Computed values

Compound  System  Method  Remark  Cluster binding energy per atom vs. separated adatoms on the surface (positive = bound) [eV]  Binding energy of one atom to the rest of the adsorbed cluster, relative to an isolated adatom (positive if bound) [eV]
Ta_2 adsorbed on pristine β-Si₃N₄(0001)  lowest total energy among the structures sampled, no cluster-surface reaction  HSE06+D3(BJ)//r²SCAN+rVV10  the same calculation in r2SCAN+rVV10 missed its lab check; the intact adatom is only metastable; the surface is metastable, as it has a lower form; the flat form isn't level  -0.56  -1.11